Crystal, System, Theory, Remark, "Energy of molecular adsorption, with negative values meaning bound [eV]"
amorphous SiO2 with 4.1 OH/nm², "(cyclopentadienyl)tris(dimethylamido)hafnium adsorbed on a full inhibitor layer of 1,2,4-triazole (bound by triazole + OH* → C2H2N3* + H2O; 3.4 per nm²), less one molecule per cell,, surface cell area 1.45 nm²", ωB97M-V//r2SCAN+rVV10, not checked against measurements; one patch of a glass that a learned potential made; the slab has a lower form, -1.04
amorphous Si3N4 with 4.3×10¹⁴ cm⁻² NH2 and 4.3×10¹⁴ cm⁻² NH, "Mo(CO)6 adsorbed on a full inhibitor layer of HCOOH (bound by HCOOH + NH2* → CHO2* + NH3; 4.3 per nm²), less one molecule per cell,, surface cell area 1.16 nm²", HSE06-D3(BJ)//r2SCAN+rVV10, not checked against measurements; one patch of a glass that a learned potential made; the slab has a lower form, -0.70
bare W(110) surface, "Mo(CO)6 adsorbed on a full inhibitor layer of methanethiol (bound by MeSH → CH3S* + ½ H2; 8.1 per nm²), surface cell area 1.48 nm²", rev-vdW-DF2//r2SCAN+rVV10, not checked against measurements, -0.34
amorphous Al2O3 with 7.2 OH/nm², "WCl5 adsorbed on a full inhibitor layer of bis(dimethylamino)dimethylsilane (bound by SiMe2(NMe2)2 + H* → SiC4H12N* + C2H7N; 1.8 per nm²), less one molecule per cell,, surface cell area 1.11 nm²", r2SCAN+rVV10, not checked against measurements; includes a rearrangement of the surface; one patch of a glass that a learned potential made; the slab has a lower form, -1.95
Ge(100)-(2×1) with H-Ge-Ge-H surface dimers (one H per dimer atom), "PCl3 adsorbed, surface cell area 1.28 nm²", r2SCAN+rVV10, not checked against measurements, -0.34
bare Ru(0001), "MoCl5 adsorbed on a full inhibitor layer of pyridine (bound by pyridine → pyridine*; 2.5 per nm²), 1.57 nm² cell", r2SCAN+rVV10, not checked against measurements, -2.66
bare Cu(111) surface, "H2O adsorbed on a full inhibitor layer of methanethiol (bound by MeSH → CH3S* + ½ H2; 6.1 per nm²), surface cell area 1.48 nm²", RPBE//r2SCAN+rVV10, r2SCAN+rVV10 missed its lab check on layers' densities and losses, 0.05
Si(100)(2×1) saturated with one OH/H pair per dimer (all OH on one side of the row), "MoO2Cl2 adsorbed, surface cell area 1.18 nm²", optB88-vdW//r2SCAN+rVV10, not checked against measurements, -0.98
amorphous HfO2 with 6.7 OH/nm², "(diethylamino)trimethylsilane adsorbed, surface cell area 1.19 nm²", r2SCAN+rVV10, not checked against measurements; one patch of a glass that a learned potential made, -1.11
amorphous TiO2 with 4.1 OH/nm², "tricarbonyl(trimethylenemethane)ruthenium adsorbed on a full inhibitor layer of pyridine (bound by pyridine + H* → C5H6N*; 1.4 per nm²), surface cell area 1.46 nm²", optB88-vdW//r2SCAN+rVV10, not checked against measurements; one patch of a glass that a learned potential made; the reference layer relaxed to a lower form, -0.86
clean TiN (100) facet, "MoO2Cl2 adsorbed on a full inhibitor layer of 3-hexyne (bound by hexyne → C6H9* + ½ H2; 2.8 per nm²), surface cell area 1.78 nm²", optB88-vdW//r2SCAN+rVV10, not checked against measurements; its electronic state is in doubt, -2.97
bare Mo(110) surface, "MoO2Cl2 adsorbed on a full inhibitor layer of hexanethiol (bound by HexSH → C6H13* + S* + ½ H2; 2.6 per nm²), surface cell area 1.54 nm²", optB88-vdW//r2SCAN+rVV10, "not checked against measurements; the inhibitors move aside, over an unknown barrier", -2.28